Formula & Symmetry & Functional & Colour CIELAB (L*) & Colour CIELAB (a*) & Colour CIELAB (b*) & Colour CIELAB (C*) \\
\hline
TbPtGa & Pnma & DFT (r2SCAN) & 75 & 4 & 7 & 8 \\
La-Rh-Pd-Sn compound LaRhPdSn2 & P2_1/m & DFT (r2SCAN) & 73 & -1 & 8 & 8 \\
Sc-Zn compound Sc2Zn & Cmcm & DFT (r2SCAN) & 76 & 1 & -2 & 2 \\
Ca-Pd-Bi compound CaPdBi & F-43m & r²SCAN+rVV10 & 55 & -10 & -21 & 24 \\
BaSr3Al8 & P3m1 & DFT (r2SCAN) & 79 & 1 & -1 & 1 \\
SrPd2SnSi (strontium palladium tin silicide) & P4/nmm & DFT (r2SCAN) & 85 & -3 & 17 & 17 \\
NaAlGe (sodium aluminum germanide) & P4/nmm & DFT (r2SCAN) & 72 & 1 & -10 & 10 \\
Cu-Ag-Zn compound CuAgZn & P4/nmm & DFT (r2SCAN) & 96 & -9 & 28 & 29 \\
Ba3Al2SnGe & Imm2 & DFT (r2SCAN) & 71 & 0.00 & -3 & 3 \\
Zr-Rh-Cu compound Zr4RhCu3 & R-3m & DFT (r2SCAN) & 77 & 2 & 12 & 13 \\
Y-Mg-Cu compound Y3MgCu4 & R-3m & DFT (r2SCAN) & 76 & -5 & 16 & 17 \\
Sc-Au-Ga compound ScAuGa & P-62m & DFT (r2SCAN) & 79 & 0.00 & 3 & 3 \\
Mg-Ag-Sn compound Mg6AgSn & P4/mmm & DFT (r2SCAN) & 90 & -1 & 0.00 & 1 \\
Y-Mg-Rh compound YMgRh & Pnma & DFT (r2SCAN) & 80 & 0.00 & 0.00 & 1 \\
MoGa3 & C2/m & DFT (r2SCAN) & 77 & 0.00 & -1 & 1 \\
Mn-Zn compound Mn3Zn & P4/mmm & DFT (r2SCAN) & 72 & 2 & 1 & 2 \\
Cr2FeB2 (chromium iron boride) & Immm & DFT (r2SCAN) & 79 & 0.00 & 0.00 & 1 \\
Sr3Au2Al9 & Immm & DFT (r2SCAN) & 81 & 1 & 0.00 & 1 \\
Sr6Sn2NS & Fm-3m & r²SCAN+rVV10 & 65 & -5 & 1 & 5 \\
Ta-Ir-Ga compound TaIr5Ga4 & P4/mmm & DFT (r2SCAN) & 75 & 1 & 2 & 2 \\
La-Ag-Zn compound La2Ag4Zn3 & Fmmm & DFT (r2SCAN) & 83 & -1 & 5 & 5 \\
MgPt5P (magnesium platinum phosphide) & P4/mmm & DFT (r2SCAN) & 83 & 0.00 & -1 & 1 \\
Sr-Mg-In compound SrMgIn4 & Immm & DFT (r2SCAN) & 86 & 1 & -1 & 1 \\
Y-Ag-Zn compound Y3AgZn8 & R3m & DFT (r2SCAN) & 82 & 4 & 4 & 5 \\